DD-PBE0 on HSE06 geometries gives an iron substitutional on aluminum (Fe_Al) in sapphire (aluminum oxide) (charge -2, spin 3/2, about C3 symmetry, nucleus: Al with 6 O at 1.77 to 2.03 Å, 3.1 Å from the atom with the most spin, mean of 3 alike) (remark: the isotropic part lacks core polarization) an isotropic ²⁷Al HFCC of 0.60 MHz and a b(²⁷Al) = (A_∥ − A_iso)/2 of 0.68 MHz.
DD-PBE0 on HSE06 geometries predicts that N on Al's site in wurtzite AlN (P63mc) (charge -3, spin 1/2, about C1 symmetry, nucleus: Al with 4 N at 1.81 to 1.90 Å, 2.89 Å from the atom with the most spin) (remark: the isotropic part lacks core polarization) has an isotropic ²⁷Al HFCC of -17.8 MHz and a b(²⁷Al) = (A_∥ − A_iso)/2 of 1.11 MHz.